Computed values

| Compound | Space group | System | Method | Remark | Result |
|---|---|---|---|---|---|
| amorphous InGaO_x (In/Ga = 1/1) | - | O atom (bonded to 3 Ga; 3.58 Å from the defect) at interstitial H (charge +1; as a hydroxyl; nearest metals In at 2.7 Å, In at 2.7 Å, Ga at 2.8 Å, In at 2.8 Å and In at 2.9 Å) | HSE06 on r2SCAN geometries | such values missed their lab check; a learned potential made the glass; includes a lasting rearrangement of the glass | ¹⁷O C_Q 6.22 MHz |
| an adlayer of C6H6 on Al-terminated γ-TiAl(110) | - | 1.83 nm² cell | r2SCAN+rVV10//rev-vdW-DF2 | not checked against measurements; the slab's lower magnetic state isn't used | E_ads per adsorbate at 0.5 nm⁻² (average, negative = bound) -0.50 eV; E_ads per adsorbate at 1.1 nm⁻² (average, negative = bound) -0.50 eV; E_ads per adsorbate at 1.6 nm⁻² (average, negative = bound) -0.49 eV; E_ads per adsorbate at 2.2 nm⁻² (average, negative = bound) -0.49 eV; E_ads per adsorbate at 2.7 nm⁻² (average, negative = bound) -0.48 eV |
| zinc-blende BP | F-43m | Mo on B's site | r2SCAN with HSE06 band edges | such peaks were too low in GaN | emission peak energy for radiative electron capture in charge state +1 0.98 eV |
| α-AlF₃(01-12) (CN = 5 site) | - | reaction Al(py)* + pyridine(g) → Al(py)2* (py = pyridine) at a top Al atom (originally bonded to 5 F), 1.92 nm² supercell | RPBE//r2SCAN+rVV10 | not checked against measurements; a state may be metastable | ΔE_uptake of the ligand 1.36 eV |
| amorphous In-Ga-Zn oxide (In:Ga:Zn = 3:2:1) | - | Ga atom (with a share of the trapped electrons; neighbours O at 1.85, 1.89 and 1.92 Å; nearest metal In at 2.69 Å; 1.4 Å from the defect) at an O vacancy (charge 0; the missing O was bonded to 3 In and 1 Ga; nearest metals Ga at 1.4 Å, In at 1.8 Å, In at 2.3 Å, In at 2.9 Å and Ga at 3.7 Å) | r²SCAN | such values missed their lab check; a learned potential made the glass; the structure isn't a minimum in HSE06 | C_Q(⁷¹Ga) -14.7 MHz; quadrupole asymmetry parameter η 0.43 |
| zinc-blende GaP | F-43m | interstitial H | r2SCAN with HSE06 band edges | - | maximum stable charge state, q_max 1 e; lower end of the stable charge-state range -1 e |
| amorphous Si₃N₄ surface with 4.3 F atoms and 4.3 NH groups per nm² | - | reaction N-H* + SiMe3(NMe2) → N-SiMe3* + HNMe2 (SiMe3(NMe2) = (dimethylamino)trimethylsilane), surface cell area 1.16 nm² | r2SCAN+rVV10 | one patch of a glass that a learned potential made; the slab has a lower form | Bader partial charge on the reacting H atom in the transition-state structure 0.48 e; Bader partial charge on the reacting Si atom in the transition-state structure 2.95 e |
| a free-standing (011) film of 8 cation layers cut from polar orthorhombic (Pca21) HfO2 | - | polar axis c, at -3% biaxial strain, with 1 × (OH⁻ added on the positive face and H⁺ added on the negative face) per 35 Å² cell | r2SCAN+rVV10 | not checked against measurements; it may have no barrier to the lower form; sensitive to the arrangement of H; only metastable; the k-mesh can miss a band edge | electron affinity E_vac − E_C (bulk E_C, surface with positive bound polarization charge) 2.24 eV; E_vac − E_CBM(bulk) at the negative polar face 1.57 eV |